{"formula": "NH2/NH-terminated β-Si3N4(0001) with 6.0 NH2 nm⁻² and 6.0 NH nm⁻²", "case": "C atom (in a molecule with no bond to the surface; bonded to 3 H and C; one of 3 alike) of intact adsorbed (3-aminopropyl)triethoxysilane, at a coverage of 0.67/nm²", "xc": "r2SCAN+rVV10", "length of the C–H bond [angstrom]": 1.09, "carbon–carbon bond length [angstrom]": 1.51, "vertical offset Δz from the highest non-H atom of the pre-adsorption surface [angstrom]": 2.8}
{"formula": "pristine p(2×2)-reconstructed Ge(100) with buckled dimers", "case": "C atom (bonded to 3 H and C) of intact adsorbed EtCOOH, at a coverage of 0.78/nm²", "xc": "r2SCAN+rVV10", "length of the C–H bond [angstrom]": 1.09, "carbon–carbon bond length [angstrom]": 1.52, "vertical offset Δz from the highest non-H atom of the pre-adsorption surface [angstrom]": 2.7}
{"formula": "hydroxylated (-111) surface of monoclinic ZrO2 with 4.5 bridging OH groups per nm²", "case": "C atom (bonded to 2 H and 2 C; one of 2 alike) of intact adsorbed BuNH2, at a coverage of 0.75/nm²", "xc": "r2SCAN+rVV10", "remark": "a bond of the surface opens", "length of the C–H bond [angstrom]": 1.10, "lower end of the C–C bond-length range [angstrom]": 1.52, "longest C–C bond length [angstrom]": 1.53, "vertical offset Δz from the highest non-H atom of the pre-adsorption surface [angstrom]": 2.2}
{"formula": "low quartz SiO2(10-10) with 7.6 vicinal hydroxyls per nm²", "case": "C atom (in C5H16NSi, which has no bond to the surface; bonded to 3 H and Si; C-Si 1.85 Å; one of 2 alike) of reacted SiMe3(NMe2) (turned into C5H16NSi (with H from the slab, with no bond to the surface)), at a coverage of 0.76/nm²", "xc": "r2SCAN+rVV10", "remark": "other products may be lower", "length of the C–H bond [angstrom]": 1.09, "vertical offset Δz from the highest non-H atom of the pre-adsorption surface [angstrom]": 2.2}
{"formula": "bare (010)-oriented β-Ga2O3 surface", "case": "C atom (bonded to H, O and 2 C) of intact adsorbed iPrOH, at a coverage of 0.73/nm²", "xc": "r2SCAN+rVV10", "remark": "the surface is metastable, as it has a lower form", "length of the C–H bond [angstrom]": 1.09, "length of the C–O bond [angstrom]": 1.47, "lower end of the C–C bond-length range [angstrom]": 1.51, "longest C–C bond length [angstrom]": 1.52, "vertical offset Δz from the highest non-H atom of the pre-adsorption surface [angstrom]": 2.6}
{"formula": "a-Al2O3 functionalized with OH at 7.2 groups/nm²", "case": "C atom (in a molecule with no bond to the surface; bonded to H, 2 C and Pt; one of 4 alike) of intact adsorbed Pt(MeCp)Me3, at a coverage of 0.90/nm²", "xc": "r2SCAN+rVV10", "remark": "one small patch, and a learned potential made the glass; the surface is metastable, as it has a lower form", "length of the C–H bond [angstrom]": 1.08, "carbon–carbon bond length [angstrom]": 1.43, "length of the C–Pt bond [angstrom]": 2.33, "vertical offset Δz from the highest non-H atom of the pre-adsorption surface [angstrom]": 2.2}
{"formula": "adsorbate-free Cu (111) facet", "case": "C atom (bonded to 2 H, N and C) of intact adsorbed (3-dimethylaminopropyl)dimethylindium, at a coverage of 1.14/nm²", "xc": "r2SCAN+rVV10", "remark": "partly dissociated, with a bond stretched by over 18%; at best metastable, as a reacted form is lower", "length of the C–H bond [angstrom]": 1.10, "length of the C–N bond [angstrom]": 1.49, "carbon–carbon bond length [angstrom]": 1.52, "vertical offset Δz from the highest non-H atom of the pre-adsorption surface [angstrom]": 3.1}
{"formula": "pristine anatase TiO2(101)", "case": "C atom (bonded to 3 H and S) of intact adsorbed MeSH, at a coverage of 0.86/nm²", "xc": "r2SCAN+rVV10", "length of the C–H bond [angstrom]": 1.09, "length of the C–S bond [angstrom]": 1.81, "vertical offset Δz from the highest non-H atom of the pre-adsorption surface [angstrom]": 2.3}
{"formula": "clean GaN(10-10) slab", "case": "C atom (bonded to 3 H and In; C-In 2.17 Å) of intact adsorbed InMe3, at a coverage of 1.01/nm²", "xc": "r2SCAN+rVV10", "remark": "at best metastable, as a reacted form is lower", "length of the C–H bond [angstrom]": 1.09, "vertical offset Δz from the highest non-H atom of the pre-adsorption surface [angstrom]": 3.3}
{"formula": "Ir(111)-(2×2)-O (θ = 1/4, fcc sites)", "case": "C atom (bonded to 2 H, N and C; one of 2 alike) of intact adsorbed HNEt2, at a coverage of 0.98/nm²", "xc": "r2SCAN+rVV10", "length of the C–H bond [angstrom]": 1.09, "length of the C–N bond [angstrom]": 1.49, "carbon–carbon bond length [angstrom]": 1.52, "vertical offset Δz from the highest non-H atom of the pre-adsorption surface [angstrom]": 1.8}
{"formula": "bare Ag(111)", "case": "C atom (in CH3; bonded to 3 H, and to Ag of the surface) of the adsorbed product of the step AlMe3 → AlMe2* + Me*, coverage 0.87 per nm²", "xc": "r2SCAN+rVV10", "remark": "the product may have lower forms", "length of the C–H bond [angstrom]": 1.09, "adsorbate–surface C–Ag bond length [angstrom]": 2.18, "vertical offset Δz from the highest non-H atom of the pre-adsorption surface [angstrom]": 2.3}
{"formula": "Ru(0001), with a quarter layer of O in hcp hollows (2×2)", "case": "C atom (in C2H6In; bonded to 3 H and In; one of 2 alike) of the adsorbed product of the step InMe3 → InMe2* + Me*, coverage 0.99 per nm²", "xc": "r2SCAN+rVV10", "remark": "the product may have lower forms", "length of the C–H bond [angstrom]": 1.09, "length of the C–In bond [angstrom]": 2.13, "vertical offset Δz from the highest non-H atom of the pre-adsorption surface [angstrom]": 2.7}
{"formula": "bare TiN(100)", "case": "C atom (in C4H10O3P; bonded to 3 H and C) of reacted BuPO3H2 (split into C4H10O3P (on Ti) and H (on Ti)), coverage 0.56 per nm²", "xc": "r2SCAN+rVV10", "remark": "other products may be lower", "length of the C–H bond [angstrom]": 1.09, "carbon–carbon bond length [angstrom]": 1.52, "vertical offset Δz from the highest non-H atom of the pre-adsorption surface [angstrom]": 6.1}
{"formula": "bare monoclinic HfO2(-111)", "case": "C atom (bonded to H and 2 C; one of 4 alike) of intact adsorbed MgCp2, coverage 0.76 per nm²", "xc": "r2SCAN+rVV10", "remark": "partly dissociated, with a bond stretched by over 18%", "length of the C–H bond [angstrom]": 1.08, "lower end of the C–C bond-length range [angstrom]": 1.41, "longest C–C bond length [angstrom]": 1.42, "vertical offset Δz from the highest non-H atom of the pre-adsorption surface [angstrom]": 1.2}
{"formula": "bare C54-TiSi2(001)", "case": "C atom (bonded to H, 2 C and Ru, and to Ti of the surface) of intact adsorbed RuCp2, coverage 0.64 per nm²", "xc": "r2SCAN+rVV10", "remark": "the thin slab distorts; the surface is metastable, as it has a lower form; partly dissociated, with a bond stretched by over 18%; a bond of the surface opens", "length of the C–H bond [angstrom]": 1.10, "lower end of the C–C bond-length range [angstrom]": 1.45, "longest C–C bond length [angstrom]": 1.53, "length of the C–Ru bond [angstrom]": 2.23, "adsorbate–surface C–Ti bond length [angstrom]": 2.37, "vertical offset Δz from the highest non-H atom of the pre-adsorption surface [angstrom]": 2.2}
{"formula": "adsorbate-free Pt (111) facet", "case": "C atom (in CH3; bonded to 3 H, and to Pt of the surface) of the adsorbed product of the step AlMe2(OiPr) → AlMe(OiPr)* + Me*, at a coverage of 0.94/nm²", "xc": "r2SCAN+rVV10", "remark": "the program warned about the relaxation's electronic state; the product may have lower forms", "length of the C–H bond [angstrom]": 1.09, "adsorbate–surface C–Pt bond length [angstrom]": 2.06, "vertical offset Δz from the highest non-H atom of the pre-adsorption surface [angstrom]": 2.3}